First-principles data

With r²SCAN, we obtain for intermetallic TiPdAgIn (F-43m) an absorption of a small sphere in water (400 to 700 nm) of 12 μm²/μm³ and an absorption of a small sphere in water (700 to 1350 nm) of 6.7 μm²/μm³. Calculations on Zr (P6₃/mmc) with r²SCAN yield an absorption of a small sphere in water (400 to 700 nm) of 15 μm²/μm³ and an absorption of a small sphere in water (700 to 1350 nm) of 4.8 μm²/μm³. Calculations on Rb4Ag3Cl10 (I4/mmm) with r2SCAN+rVV10 yield an absorption of a small sphere in water (400 to 700 nm) of 11 μm²/μm³ and an absorption of a small sphere in water (700 to 1350 nm) of 40 μm²/μm³. With r²SCAN, we obtain for MgIr2Ge (P4/mmm) an absorption of a small sphere in water (400 to 700 nm) of 13 μm²/μm³ and an absorption of a small sphere in water (700 to 1350 nm) of 6.9 μm²/μm³. Calculations on intermetallic Sc₂Ni₂Sn (Cmmm) with r²SCAN yield an absorption of a small sphere in water (400 to 700 nm) of 15 μm²/μm³ and an absorption of a small sphere in water (700 to 1350 nm) of 5.6 μm²/μm³. With r²SCAN, we obtain for Al1 Bi1 C2 Hf4 (P-6m2) an absorption of a small sphere in water (400 to 700 nm) of 18 μm²/μm³ and an absorption of a small sphere in water (700 to 1350 nm) of 5.4 μm²/μm³. With r²SCAN, we obtain for intermetallic SrMgAu (P-62m) an absorption of a small sphere in water (400 to 700 nm) of 32 μm²/μm³ and an absorption of a small sphere in water (700 to 1350 nm) of 5.7 μm²/μm³. Calculations on barium iridium tin germanide (BaIrSnGe₂) (I4mm) with r²SCAN yield an absorption of a small sphere in water (400 to 700 nm) of 19 μm²/μm³ and an absorption of a small sphere in water (700 to 1350 nm) of 4.9 μm²/μm³. Calculations on tantalum cobalt boride (TaCo₂B₂) (P2₁/m) with r²SCAN yield an absorption of a small sphere in water (400 to 700 nm) of 12 μm²/μm³ and an absorption of a small sphere in water (700 to 1350 nm) of 3.5 μm²/μm³. Calculations on Y2AgSi3 (Imm2) with r²SCAN yield an absorption of a small sphere in water (400 to 700 nm) of 15 μm²/μm³ and an absorption of a small sphere in water (700 to 1350 nm) of 5.3 μm²/μm³. With r²SCAN, we obtain for VRuRhGa (F-43m) an absorption of a small sphere in water (400 to 700 nm) of 7.3 μm²/μm³ and an absorption of a small sphere in water (700 to 1350 nm) of 2.6 μm²/μm³. With r²SCAN, we obtain for C1 Sb1 Ti3 (Cmcm) an absorption of a small sphere in water (400 to 700 nm) of 15 μm²/μm³ and an absorption of a small sphere in water (700 to 1350 nm) of 5.9 μm²/μm³. With r²SCAN, we obtain for MgSc5S6 (C2/m) an absorption of a small sphere in water (400 to 700 nm) of 47 μm²/μm³ and an absorption of a small sphere in water (700 to 1350 nm) of 6.7 μm²/μm³. With r²SCAN, we obtain for titanium carbide (Ti₈C₅) (R-3m) an absorption of a small sphere in water (400 to 700 nm) of 14 μm²/μm³ and an absorption of a small sphere in water (700 to 1350 nm) of 6.2 μm²/μm³. Calculations on intermetallic Ga₅Al₄ (I4/mmm) with r²SCAN yield an absorption of a small sphere in water (400 to 700 nm) of 1.7 μm²/μm³ and an absorption of a small sphere in water (700 to 1350 nm) of 0.56 μm²/μm³. With r²SCAN, we obtain for Ge1 S2 Ta1 (P6₃/mmc) an absorption of a small sphere in water (400 to 700 nm) of 16 μm²/μm³ and an absorption of a small sphere in water (700 to 1350 nm) of 8.7 μm²/μm³.